cubic Li₂S
functional: r2SCAN+rVV10
theoretical density: 1.67 g/cm³
cohesive energy (E_coh): 3.62 eV/atom
experiment: density 1.66 g/cm³, cohesive energy 250.8 kcal/mol (antifluorite)